Computed values

Compound	Method	Remark	Segregation energy from the same defect in bulk Al3Sc (negative if bound) [eV]
diffusion of the pair of substitutional W and a vacancy on Al sites along the Σ3 (112)[1-10] symmetric tilt grain boundary in L12 Al3Sc	DFT (PBEsol)	not checked against measurements	-1.10